First-principles data

- strontium thioaluminate (I422): DFT-r2SCAN calculated lowest direct band-gap energy E$_{dir}$ 4.428 eV